First-principles data

Sr3Fe2WO9 (space group C2/m), (110) surface, ending in half a plane of Fe over O (out of SrO3), half a plane of Fe, SrO2 (out of SrO3), half a plane of Fe and SrO, from the bulk band edges; r²SCAN+U; ionization energy: 4.36 eV